Q: What does HSE06 hybrid DFT give for the (0001) surface of Au3Ag (P63/mmc) (7.2 Å film)?
A: The work function is 5.18 eV.

Q: What does HSE06 hybrid DFT give for the Cl<sub>2</sub>Cs<sub>2</sub>F<sub>4</sub>Rh (100) surface (I4/mmm) (slab thickness = 6.9 Å)?
A: The surface energy is 0.12 J/m².

Q: What does DFT (PBEsol) give for the Nb<sub>Co</sub><sup>0</sup> defect in Nb-Rh-Co compound Nb<sub>2</sub>RhCo (P4/mmm) (32-site supercell, all Δμ = 0 relative to the elemental phases) (remark: doubtful)?
A: The formation energy is 1.02 eV.

Q: What does DFT (PBEsol) give for the barium nickel silicide BaNi<sub>2</sub>Si (P6<sub>3</sub>/mmc)?
A: The elastic constant C33 is 120.5 GPa, the elastic constant C44 is 12.31 GPa, the Poisson's ratio (Hill average) is 0.335, the longitudinal speed of sound in a polycrystal is 4.429 km/s, the transverse speed of sound in a polycrystal is 2.207 km/s and the elastic Debye temperature is 275.4 K.